[ωB97M-V/C-PCM//B3LYP-D4] cleavage of the Si–Si bond in the Si cluster model SiH(SiH3)2-SiH3 by aqueous F⁻, 4 additional explicit H₂O, etchant at 1 mol L⁻¹, associative reaction path (remark: this method missed its lab check; the change with temperature is unreliable): log₁₀(k_TST/s⁻¹) per bond (80 °C, [etchant] = 1 M) = -3.8
[LC-ωPBE-D3(BJ)/SMD//B3LYP-D4] aqueous oxidation of the Si-H bond of Si-H on the dimer of a nine-atom cage cut from Si(100) and capped with H (a cluster model of silicon) by ClO⁻, 3 extra explicit H2O, [etchant] = 1 M, multistep oxidation pathway (remark: this method missed its lab check; the change with temperature is unreliable; only the oxidant's O transfer was searched, and its Cl transfer may be much faster): log₁₀(k_TST/s⁻¹) per bond (80 °C, [etchant] = 1 M) = -5.8
[PBE0-D3(BJ)/SMD//B3LYP-D4] Ge-Si oxidation in Ge(OH)3-SiH3 (cluster model for SiGe) by peroxyethanoic acid with added HF, aqueous, 3 more explicit waters, c(etchant) = 1 mol/L, etchant preassembled, oxidation in multiple steps (remark: this method missed its lab check; the change with temperature is unreliable; ωB97M-V's barriers for Ge and SiGe are far above those from measured etch rates): log10(k_Eyring/s⁻¹) per bond at 80 °C with 1 mol/L pre-associated etchant = 1.8
[r²SCAN-D4/SMD//B3LYP-D4] Zr-N bond-breaking reaction in wet etching of an oxidized zirconium nitride surface (modeled as the cluster Zr(OH)3-NHZr(OH)3) by aqueous HF, 3 additional explicit water molecules, 1 M etchant, pathway in which the metal first binds the incoming group (remark: this method missed its lab check; the change with temperature is unreliable; the metal has fewer neighbors than in many solids, so may react far more easily than its film; the metal may hold too few waters; ωB97M-V's barriers on metals are below measured ones; forms with a further bridge, which can be much lower, were left out): log₁₀(k_TST/s⁻¹) per bond (80 °C, [etchant] = 1 M) = 5.4
[LC-ωPBE-D3(BJ)/SMD//B3LYP-D4] Si–Ge bond oxidation by peracetic acid in water (Si(OH)2F–GeH3 cluster model of SiGe), 3 extra explicit H2O, [etchant] = 1 M, multistep oxidation pathway (remark: this method missed its lab check; the change with temperature is unreliable; ωB97M-V's barriers for Ge and SiGe are far above those from measured etch rates): log₁₀(k_TST/s⁻¹) per bond (80 °C, [etchant] = 1 M) = -1.6
[ωB97M-V/C-PCM//B3LYP-D4] the aqueous oxidation of the Si-Si bond of SiH(OSiH3)(SiH3)-SiH3 (a cluster model of silicon's native oxide) by peracetic acid with HF, 3 further explicit waters, etchant at 1 mol/L, its parts already together, multistep oxidation (remark: this method missed its lab check; the change with temperature is unreliable): log10(k_Eyring/s⁻¹) per bond at 80 °C with 1 mol/L pre-associated etchant = -3.6
[LC-ωPBE-D3(BJ)/SMD//B3LYP-D4] HF-mediated oxidation of the Si-H linkage of cluster SiH2(GeH3)-H (SiGe model) by peracetic acid in H2O, 3 more explicit waters, c(etchant) = 1 mol/L, etchant preassembled, oxidation in multiple steps (remark: this method missed its lab check; the change with temperature is unreliable): log10(k_Eyring/s⁻¹) per bond at 80 °C with 1 mol/L pre-associated etchant = -11.9
[PBE0-D3(BJ)/SMD//B3LYP-D4] Sn–O bond cleavage in Sn(OH)3-OSn(OH)3 (a cluster model of SnO2) by F⁻ in aqueous solution, 3 additional explicit water molecules, 1 M etchant, pathway in which the metal first binds the incoming group (remark: this method missed its lab check; the change with temperature is unreliable; the metal has fewer neighbors than in many solids, so may react far more easily than its film; the metal may hold too few waters; ωB97M-V's barriers on metals are below measured ones; forms with a further bridge, which can be much lower, were left out): log₁₀(k_TST/s⁻¹) per bond (80 °C, [etchant] = 1 M) = 6.4
[ωB97M-V/C-PCM//B3LYP-D4] the aqueous cleavage of the Si-O bond of SiF3-OTi(OH)3 (a cluster model of a silicate of Ti) by acid hydrolysis with H3O⁺, 3 further explicit waters, etchant at 1 mol/L, associative path (remark: this method missed its lab check; the change with temperature is unreliable; the metal has fewer neighbors than in many solids, so may react far more easily than its film; the metal may hold too few waters; forms with a further bridge, which can be much lower, were left out): log₁₀(k_TST/s⁻¹) per bond (80 °C, [etchant] = 1 M) = 6.2, log₁₀(k_TST/s⁻¹) per bond (160 °C, [etchant] = 1 M) = 5.6
[LC-ωPBE-D3(BJ)/SMD//B3LYP-D4] acid-promoted hydrolysis of the Ge–N linkage in GeF3-NH2, a molecular model of surface-oxidised germanium nitride, by H3O⁺ in the aqueous phase, 3 additional explicit H₂O, etchant at 1 mol L⁻¹, associative reaction path (remark: this method missed its lab check; the change with temperature is unreliable): log₁₀(k_TST/s⁻¹) per bond (80 °C, [etchant] = 1 M) = -2.6, log₁₀(k_TST/s⁻¹) per bond (160 °C, [etchant] = 1 M) = 0.3
[r²SCAN-D4/SMD//B3LYP-D4] the aqueous cleavage of the Si-H bond of Si(OSiH3)3-H (a cluster model of silicon's native oxide) by water (helped by ethylenediamine), 3 further explicit waters, etchant at 1 mol/L, associative path (remark: this method missed its lab check; the change with temperature is unreliable): log₁₀(k_TST/s⁻¹) per bond (80 °C, [etchant] = 1 M) = 3.3
[r²SCAN-D4/SMD//B3LYP-D4] the aqueous cleavage of the Si-O bond of Si(CH3)2(OH)-OSi(OH)3 (a cluster model of a low-k organosilicate) by H2PO4⁻, 3 further explicit waters, etchant at 1 mol/L, associative path (remark: this method missed its lab check; the change with temperature is unreliable; a lower path may exist): log₁₀(k_TST/s⁻¹) per bond (80 °C, [etchant] = 1 M) = -2.5, log₁₀(k_TST/s⁻¹) per bond (160 °C, [etchant] = 1 M) = -0.5